Simulation summary

WOF(ads) → WF(ads) + O(ads) on the W(110) surface by RPBE//rev-vdW-DF2 (remark: this method puts whole depositions too far uphill) => reaction energy (each species adsorbed separately) -0.06 eV
beryllium–chlorine neutral-atom pair in isolation, collision treated classically, repulsive wall only, lowest state found, as a function of relative translational energy by scalar-relativistic r²SCAN (remark: not checked against measurements) => momentum-transfer cross section (at 100 eV) 1.81 Å², momentum-transfer cross section (at 300 eV) 0.838 Å², momentum-transfer cross section (at 1000 eV) 0.326 Å², momentum-transfer cross section (at 3000 eV) 0.111 Å²
H2 adsorbed on an aluminum-terminated γ-TiAl(110) slab by rev-vdW-DF2 (remark: this method missed its lab check) => adsorption energy (negative if bound) -0.05 eV
the fcc Al(111) / 14.5 O atoms per nm² / fcc Al(111) junction, listed from the bottom up, close-packed rows parallel, the two leads twinned by PBEsol + Landauer transport (remark: the same calculation in r2SCAN missed its lab check on sharp joins of pure metals; an idealized interface) => specific resistance 6.45 fΩ m², mean electron reflection probability 90.5 %, Landauer conductance per area 0.1404 ×10¹⁵ S/m²
amorphous-phase InGaZnO4, Ga atom (bonded to 6 O; to 5 O without the defect; 2.63 Å from the defect) at interstitial H (charge -1; as a hydroxyl; nearest metals Zn at 2.5 Å, Ga at 2.6 Å, Ga at 2.6 Å, Zn at 2.7 Å and In at 3.0 Å) by r2SCAN (remark: not checked against measurements; a learned potential made the glass; it may ionize in a larger cell; metals trap two of the electrons, and in HSE06 such forms are almost never as stable as charge +1; includes a lasting rearrangement of the glass; without the cell's charged background, about 0.2 eV higher per unit of positive charge; with the core hole its sign may differ) => initial-state Ga 1s binding-energy shift (relative to its element's mean in the defect-free film) -0.27 eV, initial-state Ga 1s binding-energy shift (relative to the same atom without the defect) -0.15 eV
Σ99 (557)[1-10] symmetric tilt grain boundary in fcc Ir by PBEsol + Landauer transport (remark: the same calculation in r2SCAN missed its lab check; a lower structure may exist) => specific resistance 0.551 fΩ m², mean electron reflection probability 51.7 %, Landauer conductance per area 0.9380 ×10¹⁵ S/m²
Al(hfac)(CH3)2 adsorbed on Rh(111), hfac: hexafluoroacetylacetonate by detailed balance with unit sticking on r²SCAN+rVV10//rev-vdW-DF2 (remark: the same calculation in rev-vdW-DF2 missed its lab check on binding energies; a bond is so stretched that an adsorbate may be little more than its pieces; some starts fell apart, so it may be short-lived; the slab's lower magnetic state isn't used) => log10 of the desorption rate constant in s⁻¹ (200 °C) -15.8, log10 of the desorption rate constant in s⁻¹ (300 °C) -9.4, log10 of the desorption rate constant in s⁻¹ (400 °C) -5.0
fcc iridium(111) electrodes sandwiching roughly 15 Å of melt-quenched TaN, lowest-energy of 3 small supercells, listed bottom upward, close-packed rows parallel, leads in a twin relation by PBEsol (remark: the same calculation in r2SCAN missed its lab check; a learned potential made the glass) => rigid work of separation (at the weakest rigid cut) 4.21 J/m², relaxed work of separation (at the weakest rigid cut) 4.04 J/m², rigid work of separation (between the lower Ir and the TaN) 6.87 J/m², rigid work of separation (between the TaN and the upper Ir) 6.58 J/m²